crystal & system & method & remark & energy barrier ΔE for ferroelectric switching [meV per 4-atom cell] \\
\hline
monolayer of GeSe isostructural with SnS & coherent single-domain switching under -4% biaxial strain, lattice vectors fixed & LDA & not checked against measurements & 1.73 \\